clean m-ZrO2(-111), etch step *OH + *OH → *O + H2O(g) (H2O forming from OH and a neighbouring OH; once the site has reacted with 2 HCl), 1.33 nm^2 surface supercell | RPBE//r2SCAN+rVV10 (remark: not checked against measurements; other bonds change too; the initial surface may have a lower form) | reaction energy (to the separated products, at the best site found): 0.77 eV